Simulation summary

At the DFT-PBEsol level, stannite-type Cu<sub>2</sub>ZnGeTe<sub>4</sub> shows a V/N of 26.6 Å³ per atom.

According to sX-LDA, LuZr<sub>3</sub> [Pmm2, no. 25] has a calculated energy band gap of 0.00 eV.

According to DFT-r2SCAN, ordered In<sub>0.25</sub>Ga<sub>0.75</sub>As<sub>0.5</sub>Sb<sub>0.5</sub> [Amm2, no. 38] has a lowest zone-center optical phonon frequency (negative if imaginary) of 44.31 cm^-1.

According to MACE-MPA-0 (machine-learned potential), CrAgSe<sub>4</sub> [P2/m, no. 10] has an E<sub>form</sub> of -0.22 eV atom⁻¹.